First-principles data

We ran scalar-relativistic CCSD(T) on a two-atom system of uncharged B and Si in free space (lowest electronic state found, relative to the separate atoms) (remark: not checked against measurements; less sure, as one determinant describes the pair poorly) and found that its pair interaction energy at an interatomic distance of 1.4 Å is 1.532 eV. We ran hybrid DFT (HSE06) on an N atom (bonded to 4 Ga at 1.92 to 1.98 Å; 0.7 Å into the GaN from the interface at the N face (000-1) of GaN) in a stack of GaN/SiO<sub>2</sub> heterostructure formed on the polar surfaces of GaN (remark: one small model of the interface) and found that its ground-state N partial charge from intrinsic atomic orbitals is -0.89 e. We ran DD-RSH-CAM on Ba substituting for Al (Ba<sub>Al</sub>) in zinc-blende AlAs [F-43m] (remark: this method missed its lab check on levels) and found that its PL FWHM (300 K, hole capture, initial charge -1) is 0.29 eV. When the etch step (*Ge)(*Si)SiCl2 + Cl2(g) → (*Si)SiCl3 + *GeCl (Cl2 breaking the Si-Ge back bond; once the site has reacted with 1 Cl2) on Si0.5Ge0.5(100)-(2×1), with one Cl on each dimer atom (1.22 nm² cell) is calculated with rev-vdW-DF2//r2SCAN+rVV10 (remark: not checked against measurements; includes the strain of a crowded layer; one random arrangement of the alloy; other bonds change too), the ΔE<sub>rxn</sub> (separated reactants → product, most favourable site found) is -1.96 eV. When the (100) facet of Mo is calculated with r2SCAN+rVV10 (remark: the slab's magnetism may be an artefact), the vacuum work function is 4.10 eV. We ran r2SCAN+rVV10 on H<sub>2</sub>O on a fluorinated β-Ga<sub>2</sub>O<sub>3</sub>(010) slab with 2.9 terminal and 8.7 bridging F per square nanometre (coverage 0.73 per nm², intact) (remark: the surface is metastable, as it has a lower form) and found that its net Bader charge of the adsorbate is 0.11 e and its vacuum level shift ΔE<sub>vac</sub> due to adsorption is -0.40 eV. We ran r2SCAN+rVV10 on w-GaN with 25% Sc on the cation sublattice, ordered as complete columns parallel to c (stress-free, Ga36Sc12N48 cell, uniform polarization reversal through the layered hexagonal structure) and found that its P<sub>s</sub> along c (ΔP/2) is 121.0 μC cm⁻², its mean distance moved by the anions relative to the cations is 1.210 Å and its effective charge per anion over the polarisation reversal path is -3.00 e. When the gas-phase dissociation RuCpCl(CO) → RuCl(CO) + Cp is calculated with PBE0-D3(BJ)//ωB97X-D3(BJ) (remark: not checked against measurements; a ground state's spin is unsure), the bond dissociation energy (BDE) at 0 K is 3.91 eV. When As on Ga's site in wurtzite GaN [P63mc] (net spin 1 μB at charge +1 and 0 μB at charge 0) is calculated with DD-r2SCAN (remark: one charge is never the lowest (negative U); such values missed their lab check), the reorganization energy in charge state +1, from the optimized geometry of charge state 0 is 1.36 eV, the Huang–Rhys factor on the q = +1 potential energy surface, starting from the q = 0 structure is 40, the ħω_eff, charge state q = +1, along the +1/0 configuration coordinate is 32 meV, the reorganization energy in charge state 0, from the optimized geometry of charge state +1 is 1.03 eV, the Huang–Rhys factor on the q = 0 potential energy surface, starting from the q = +1 structure is 26 and the ħω_eff, charge state q = 0, along the +1/0 configuration coordinate is 36 meV. When gaseous CH3CH2CH2S is calculated with ωB97M-V//ωB97X-D3(BJ) (remark: not checked against measurements), the adiabatic ionisation energy to the rearranged cation is 6.88 eV. When Ca/Hf co-substituted wurtzite GaN with cation-site fractions of 12.5% Ca and 12.5% Hf (stress-free, one quasi-random Ga36Ca6Hf6N48 cell, uniform polarization reversal through the layered hexagonal structure) is calculated with r2SCAN+rVV10 (remark: this method missed its lab check; real films switch at far lower fields), the forward intrinsic coercive field (maximum-slope estimate from the switching path) is 24.4 MV/cm and the ideal coercive field from the steepest point of the switching energy profile, backward is 24.7 MV/cm. We ran HSE06 on r2SCAN geometries on a Zn atom (bonded to 4 O; to 5 O without the defect; 3.99 Å from the defect) at an O vacancy holding two H (charge 0; as two H on metals; the missing O was bonded to 2 In and 2 Zn; nearest metals Zn at 2.1 Å, Zn at 2.2 Å, In at 2.2 Å, In at 2.5 Å and Zn at 3.5 Å) in non-crystalline In–Ga–Zn oxide with [In]:[Ga]:[Zn] = 1:1:2 (remark: such values missed their lab check; a learned potential made the glass) and found that its ⁶⁷Zn NMR quadrupolar coupling parameter C_Q is -19.0 MHz. When an Al self-interstitial (Al<sub>i</sub>) in alpha-Al<sub>2</sub>O<sub>3</sub> [R-3c] (charge +2, spin 1/2, about C3 symmetry, nucleus: Al with 3 O at 1.77 Å and 1 Al at 2.25 Å, with the most spin) is calculated with hybrid DFT (HSE06) (remark: this charge is never the stable one; the isotropic part lacks core polarization), the aluminum-27 A-tensor principal value closest to zero is 1274 MHz, the intermediate-magnitude principal value of the ²⁷Al hyperfine tensor is 1274 MHz and the largest-magnitude principal value of the ²⁷Al hyperfine tensor is 1418 MHz. When gaseous BBr is calculated with PBE0-D3(BJ), the permanent dipole moment is 1.50 D, the energy of the highest occupied molecular orbital is -7.40 eV, the calculated H-L gap is 5.30 eV, the ZPVE is 4.1 kJ mol⁻¹, the S° at T = 298 K is 225 J/(mol K) and the strongest IR band position (harmonic) is 689 cm⁻¹. We ran r2SCAN+rVV10 on non-polar orthorhombic (Pbcn) Hf0.5Zr0.5O2 with La on 3.12% of the cation sites and Ta on 3.12% of the cation sites (stress-free, one quasi-random Hf15Zr15LaTaO64 cell) (remark: not checked against measurements) and found that its ΔE relative to the polar Pca2_1 phase is 72.4 meV per formula unit. When gaseous ScO(OH) (name: hydroxooxoscandium) is calculated with binary-encounter-Bethe (BEB) theory on Hartree-Fock orbitals with an ωB97M-V threshold (remark: not checked against measurements; Hartree-Fock's electronic state may differ from DFT's), the maximum total ionisation cross section by electron impact is 7.76 Å² and the electron energy E<sub>max</sub> at peak ionization cross section is 84 eV. When the decomposition of TiF<sub>4</sub>* to TiF<sub>3</sub>* + F* over silicon-terminated C54 TiSi<sub>2</sub>(111) with additional preadsorbed silicon (8.8 atoms/nm²) (1.36 nm² cell) is calculated with rev-vdW-DF2 (remark: this method puts whole depositions too far uphill), the reaction energy relative to isolated adsorbed species, without coadsorbate interactions is -0.03 eV. We ran DFT (r2SCAN) on a Zn atom (bonded to 4 O; 3.07 Å from the defect) at an O vacancy holding one H (charge -1; as H on metal; the missing O was bonded to 2 In, 1 Ga and 1 Zn; nearest metals Zn at 1.6 Å, Ga at 2.2 Å, In at 2.4 Å, Ga at 3.1 Å and In at 3.3 Å) in amorphous InGaZnO4 (remark: such values missed their lab check; a learned potential made the glass; metals trap two of the electrons, and in HSE06 such forms are almost never as stable as charge +1; the sign means little, as η is near 1) and found that its ⁶⁷Zn NMR quadrupolar coupling parameter C_Q is -20.0 MHz and its electric field gradient asymmetry parameter is 0.93. When the aqueous cleavage of the Si-N bond of Si(NH2)3-NHSiH3 (a cluster model of silicon nitride) by HF2⁻ (3 further explicit waters, etchant at 1 mol/L, associative path) is calculated with LC-ωPBE-D3(BJ)/SMD//B3LYP-D4 (remark: this method missed its lab check), the ΔG<sub>TS4</sub> relative to the sum of the isolated reactants (Si-N scission, T = 25 °C) is 19.9 kJ mol⁻¹ and the ΔG of the product complex vs. separated reactants (25 °C) is -18.4 kJ mol⁻¹. When NbN [Fm-3m] (in shear on (111) along [11-2], other stresses relaxed) is calculated with DFT (PBEsol) (remark: the same calculation in r2SCAN missed its lab check; in r2SCAN the structure is unstable, or nearly so, even before it's strained; earlier instabilities weren't tested), the ideal shear strength (first maximum of the true stress) is 12.7 GPa. When GaN in the NaCl (B1) structure containing 25% erbium on the metal sites (stress-free, one quasi-random Ga36Er12N48 cell) is calculated with r2SCAN+rVV10 (remark: this method missed its lab check), the total energy difference with respect to the wurtzite phase is 526.5 meV per formula unit. When the gas-phase reaction InEt2(hmds) + NH3 → InEt2(NH2) + SiMe3(NHSiMe3) (hmds: bis(trimethylsilyl)amido) is calculated with transition-state theory on r2SCAN-D4//PBE0-D3(BJ) (remark: not checked against measurements; the saddle lies below the separated products; the barrier from the reactants' complex may be much higher), the lg(k′/s⁻¹) at 200 °C and 100 Pa coreactant partial pressure, pseudo-first-order is 2.0, the lg(k′/s⁻¹) at 300 °C and 100 Pa coreactant partial pressure, pseudo-first-order is 2.0 and the lg(k′/s⁻¹) at 400 °C and 100 Pa coreactant partial pressure, pseudo-first-order is 2.0. When V_O + N near the interface of a-Al<sub>2</sub>O<sub>3</sub> on a-InGaZn<sub>4</sub>O<sub>7</sub> (5.2 Å into the amorphous Al2O3 from interface 1) is calculated with hybrid DFT (HSE06) (remark: one site in one model; this method missed its lab check), the +1/-1 trap level above the valence band edge of amorphous InGaZn<sub>4</sub>O<sub>7</sub> is 2.08 eV. We ran DFT (r2SCAN) on Zr substituted at the Ru position in non-crystalline Ru<sub>50</sub>Ta<sub>50</sub> (mean over sites) (remark: not checked against measurements; a learned potential made the glass; some hops differ from the host atom's; only 2 sites gave a value; sites were chosen for an easy hop of the host's atom) and found that its binding energy with an adjacent ruthenium vacancy, positive when binding is favorable is 0.42 eV. We ran a mean-field microkinetic model on rev-vdW-DF2 (worse than guessing on published processes) on thermal ALD of NiSi on Ni/Si-terminated NiSi(111) using the pulse sequence Ni(acac)2/SiH<sub>4</sub>/H<sub>2</sub> (doses: 10 Pa for 2 s then 100 Pa for 10 s then 100 Pa for 10 s, with 5 s purges, acac: acetylacetonate) (remark: this model missed its lab check; growth from the precursor alone may be false; the model has no sink for the precursor's carbon, so any that stays limits growth; saturation is unsure, as dense layers rebuild the surface; no growth of NiSi, with solid SiC favoured; that may be false, as this functional puts deposition too far uphill) and found that its net number of Ni atoms deposited per unit area per cycle at 400 °C is 0.11 atoms/nm² and its net number of Si atoms deposited per unit area per cycle at 400 °C is 0.23 atoms/nm². We ran DFT (r2SCAN) on wurtzite-type ZnO with magnesium substituted on 16.7% of the cation sites (stress-free, one quasi-random Zn40Mg8O48 cell) (remark: not checked against measurements) and found that its static relative permittivity ε<sub>r</sub> normal to c at constant strain is 8.00 and its ε<sub>zz</sub> (static, z ∥ c) at constant strain is 8.92. When the reaction [C5H6O2]H* + MoO2Cl2 → [C5H6O2]MoOCl2(OH)* at a full inhibitor layer of acetylacetone (enol) (bound by Hacac → C5H7O2* + ½ H2; 2.5 per nm²) on bare ruthenium(0001) (1.57 nm² cell, gas at 10 Pa) is calculated with transition-state theory on rev-vdW-DF2//r2SCAN+rVV10 (remark: not checked against measurements; with estimated vibrations), the k<sub>B</sub> T² d ln k/dT for the reaction from the adsorbed state at 400 °C is 0.07 eV, the base-10 logarithm of the unimolecular rate constant from the adsorbed state in s⁻¹ at 400 °C is 12.7, the log10 of the reverse rate constant in s⁻¹ at 400 °C is 4.0 and the log10 of the forward turnover frequency in s⁻¹ at 400 °C, neglecting the reverse reaction is 3.9. When the reaction Ir(MeCp)(cod)* + O* → Ir(cyclo[C(CH2)CHCHCHCH])(cod)* + OH* on Ir(111) (cod: 1,5-cyclooctadiene) is calculated with RPBE//rev-vdW-DF2, the transition-state energy relative to the separately adsorbed reactants is 1.45 eV. When an individual W adatom on the bare Ta-terminated (0001) face of θ-phase TaN (unreacted with the surface) is calculated with DFT (PBEsol) (remark: the same calculation in r2SCAN+rVV10 missed its lab check), the adsorption energy relative to the isolated gas-phase atom (positive = exothermic) is 7.17 eV. When the ligand transfer F* + Al(C2H5)3 → C2H5* + AlF(C2H5)2, which hands C2H5 to a top Zn atom (originally bonded to 4 F and 1 O) on fluorinated wurtzite ZnO(10-10), with 11.9 F per nm² (1.34 nm² cell) is calculated with RPBE//r2SCAN+rVV10 (remark: r2SCAN+rVV10 missed its lab check on barriers; a higher saddle may lie on the way; a lower path may exist; its electronic state is in doubt; the surface is metastable, as it has a lower form), the reverse barrier height referenced to the adsorbed products is 0.87 eV and the overall activation energy with desorption included, taken as the largest climb from any state to a later one is 0.38 eV. When the reaction OH* + benzotriazole → C6H4N3* + H2O on amorphous SiO<sub>2</sub> with 4.1 OH/nm² (1.45 nm² cell, gas at 10 Pa) is calculated with transition-state theory on rev-vdW-DF2//r2SCAN+rVV10 (remark: this method missed its lab check on sticking probabilities; one patch of a glass that a learned potential made; the slab has a lower form), the log₁₀ of the net reaction rate per surface site (s⁻¹) at 150 °C, side reactions ignored is -1.9, the log₁₀ of the net reaction rate per surface site (s⁻¹) at 250 °C, side reactions ignored is -1.1, the log₁₀ of the net reaction rate per surface site (s⁻¹) at 350 °C, side reactions ignored is -1.2 and the log₁₀ of the net reaction rate per surface site (s⁻¹) at 450 °C, side reactions ignored is -1.3. We ran hybrid DFT (HSE06) on the vacancy–vacancy complex (V<sub>C</sub>–V<sub>C</sub>) in 3C-SiC [F-43m] (3C polytype, charge +1, spin 1/2, about Cs symmetry, nucleus: Si with 2 C at 2.02 Å and 3 Si at 2.38 to 2.63 Å, 2.63 Å from the atom with the most spin) and found that its Voronoi spin population of the atom is 0.099 electrons, its l = 0 projected spin population in the atom's PAW sphere is -0.011 electrons, its atomic p spin population ρ<sub>p</sub> (PAW sphere) is 0.001 electrons and its integrated d spin density inside the atomic PAW sphere is 0.029 electrons.